Formula	Symmetry	Functional	Result
V2RhC	P63/mmc	r2SCAN meta-GGA	ε$_2$^inter(0.5 eV) 87; ε$_2$^inter(0.75 eV) 66; ε$_2$^inter(1 eV) 62; ε$_2$^inter(1.25 eV) 46; ε$_2$^inter(1.5 eV) 39; ε$_2$^inter(2 eV) 37
ZnPt$_3$Ca$_2$Si$_4$	#115	r2SCAN meta-GGA	ε$_2$^inter(3 eV) 7.5; ε$_2$^inter(5 eV) 7.5
ordered In$_{0.6}$Ga$_{0.4}$	#127	r2SCAN meta-GGA	ε$_2$^inter(3 eV) 6.0; ε$_2$^inter(5 eV) 1.4
Sn$_2$Al$_3$RuLa$_3$	#189	r2SCAN meta-GGA	ε$_2$^inter(3 eV) 20; ε$_2$^inter(5 eV) 8.6
Zn$_3$Ag$_6$La$_2$	#189	r2SCAN meta-GGA	ε$_2$^inter(0.5 eV) 94; ε$_2$^inter(0.75 eV) 51; ε$_2$^inter(1 eV) 52; ε$_2$^inter(1.25 eV) 34; ε$_2$^inter(1.5 eV) 24; ε$_2$^inter(2 eV) 13
Ga$_3$Tb	#194	r2SCAN meta-GGA	ε$_2$^inter(0.5 eV) 59; ε$_2$^inter(0.75 eV) 31; ε$_2$^inter(1 eV) 33; ε$_2$^inter(1.25 eV) 42; ε$_2$^inter(1.5 eV) 41; ε$_2$^inter(2 eV) 39
LaYAs2	P4/mmm	r2SCAN+rVV10	ε$_2$^inter(0.5 eV) 5.6; ε$_2$^inter(0.75 eV) 8.7; ε$_2$^inter(1 eV) 9.3; ε$_2$^inter(1.25 eV) 8.9; ε$_2$^inter(1.5 eV) 9.3; ε$_2$^inter(2 eV) 8.8
In$_3$Ag$_2$La	#71	r2SCAN meta-GGA	ε$_2$^inter(0.5 eV) 83; ε$_2$^inter(0.75 eV) 59; ε$_2$^inter(1 eV) 49; ε$_2$^inter(1.25 eV) 46; ε$_2$^inter(1.5 eV) 37; ε$_2$^inter(2 eV) 20
TaLi$_4$O$_5$	#87	r2SCAN meta-GGA	ε$_2$^inter(3 eV) 0.20; ε$_2$^inter(5 eV) 0.41
Mo$_2$Ta$_5$	#2	r2SCAN meta-GGA	ε$_2$^inter(0.5 eV) 92; ε$_2$^inter(0.75 eV) 40; ε$_2$^inter(1 eV) 25; ε$_2$^inter(1.25 eV) 18; ε$_2$^inter(1.5 eV) 17; ε$_2$^inter(2 eV) 20
Ga$_4$Pd$_2$Sr$_3$	#12	r2SCAN meta-GGA	ε$_2$^inter(3 eV) 5.4; ε$_2$^inter(5 eV) 3.5
hexagonal TmPt2B	P6222	r2SCAN meta-GGA	ε$_2$^inter(3 eV) 14; ε$_2$^inter(5 eV) 10
ScMoCr4	F-43m	r2SCAN meta-GGA	ε$_2$^inter(3 eV) 26; ε$_2$^inter(5 eV) 11
Pr2Ni2In	P4/mbm	r2SCAN meta-GGA	ε$_2$^inter(3 eV) 13; ε$_2$^inter(5 eV) 6.6
BiInTl	#187	r2SCAN+rVV10	ε$_2$^inter(0.5 eV) 79; ε$_2$^inter(0.75 eV) 89; ε$_2$^inter(1 eV) 65; ε$_2$^inter(1.25 eV) 37; ε$_2$^inter(1.5 eV) 27; ε$_2$^inter(2 eV) 18
Ga$_3$Ni$_4$Ti$_2$	#12	r2SCAN meta-GGA	ε$_2$^inter(0.5 eV) 67; ε$_2$^inter(0.75 eV) 38; ε$_2$^inter(1 eV) 18; ε$_2$^inter(1.25 eV) 17; ε$_2$^inter(1.5 eV) 19; ε$_2$^inter(2 eV) 20